Simulation summary

Task: estimate the DFT (r2SCAN) result for Ti3NbIr2 in Cmmm (remark: 60% if the elements aren't told apart).
Answer: share of the equilibrium shape on its main form of face 34.5 %

Task: estimate the r2SCAN+rVV10 result for Y2Ag3Cd3 in R3m (remark: 49% if the elements aren't told apart).
Answer: share of the equilibrium shape on its main form of face 27 %

Q: What does DFT (r2SCAN) give for HfZr5N6 in C2/m (remark: 100% if the elements aren't told apart)?
A: The share of the equilibrium shape on its main form of face is 67 %.

Q: What does DFT (r2SCAN) give for FeCo6 in R-3m (remark: 63% if the elements aren't told apart)?
A: The share of the equilibrium shape on its main form of face is 31.4 %.

Task: estimate the DFT (r2SCAN) result for Fe2Co2Al in I4/mmm (remark: 58% if the elements aren't told apart).
Answer: share of the equilibrium shape on its main form of face 29 %

Q: What does DFT (r2SCAN) give for Fe8Co2Si in C2/m (remark: 38% if the elements aren't told apart)?
A: The share of the equilibrium shape on its main form of face is 20 %.

Q: What does r2SCAN+rVV10 give for In2BiTe in I41/amd (remark: 60% if the elements aren't told apart)?
A: The share of the equilibrium shape on its main form of face is 31 %.

Task: estimate the DFT (r2SCAN) result for HfZrC2 in P4/mmm (remark: 100% if the elements aren't told apart).
Answer: share of the equilibrium shape on its main form of face 67 %

Q: What does r2SCAN+rVV10 give for PbLa4Se3 in I4/mmm (remark: 96% if the elements aren't told apart)?
A: The share of the equilibrium shape on its main form of face is 65 %.

Task: estimate the DFT (r2SCAN) result for MnCo3Si4 in R3 (remark: 40% if the elements aren't told apart).
Answer: share of the equilibrium shape on its main form of face 26 %

Q: What does DFT (r2SCAN) give for FeCo2Pb3 in Pmma (remark: 34% if the elements aren't told apart)?
A: The share of the equilibrium shape on its main form of face is 26 %.

Q: What does r2SCAN+rVV10 give for SbAsS3 in Pnma?
A: The share of the equilibrium shape on its main form of face is 47 % and the flatness of the equilibrium shape is 1.24.